DFT results

We ran r²SCAN+rVV10 on RbLiSrI₄ (#11) and found that its principal component of the electric field gradient at the rubidium site is -2.02 ×10²¹ V/m², its η_Q(Rb) is 0.36, its magnitude of the Rb quadrupole coupling constant is 6.53 MHz, its maximum rubidium nuclear quadrupole resonance (NQR) frequency is 3.33 MHz, its principal component of the electric field gradient at the lithium site is -0.026 ×10²¹ V/m² and its η_Q(Li) is 0.51.

We ran r²SCAN on Y₂TaB₆ (#191) and found that its color coordinate L* is 74, its a* is 0.00, its CIELAB b* is 4 and its C* value in CIELAB color space is 4.

When MnNi₂Rh₅ (#139) is calculated with r²SCAN, the net magnetization is 0.08 μ_B/atom.

When Pd₇InP₂Te₂ (#139) is calculated with r²SCAN, the total DOS at the Fermi energy calculated with SOC is 0.24 per eV per atom.

When β-titanium tribromide is calculated with r²SCAN+U+rVV10, the effective mass of conduction electrons within the a–b plane is 16 mₑ and the m_e* along c is 3.2 mₑ.

We ran r²SCAN on YFe₂Ni (#166) and found that its ⟨V_Bader⟩(Y) is 14.9 Å3, its ⟨V_Bader⟩(Fe) is 15.4 Å3 and its ⟨V_Bader⟩(Ni) is 15.8 Å3.

We ran r²SCAN on Mg₃Ga₄Al₂ (#12) (remark: metallic, and in good metals electrons carry most of the heat) and found that its B/G is 2.52, its longitudinal wave speed c_L is 4.83 km/s, its transverse elastic wave velocity v_t is 2.46 km/s, its v_m is 2.75 km/s, its θ_Debye is 305 K and its minimum lattice contribution to the thermal conductivity is 0.75 W m⁻¹ K⁻¹.

We ran HSE on SbPCl4F6 (P4/n) and found that its calculated E_g^dir is 6.42 eV, its calculated band-gap energy (incl. SOC) is 6.38 eV and its calculated SOC-corrected minimum direct gap is 6.39 eV.

We ran HSE on Nd₄GaSbS₉ (#41) (remark: 4f levels left out) and found that its calculated VBM–CBM gap is 3.04 eV.

We ran r²SCAN on Ca2Ru2SnSi (P4mm) and found that its bulk resistivity times mean free path along the axis where the product is largest is 87.0 ×10⁻¹⁶ Ω m².

When Zr₅Rh₄Zn (#123) is calculated with r²SCAN, the reflectance dip wavelength is 450 nm and the reflectance at the dip minimum is 37 %.

When Pd₃Bi (#194) is calculated with r²SCAN, the Re ε_r at 633 nm wavelength is -7.5 and the imaginary part of the relative permittivity at 633 nm is 24.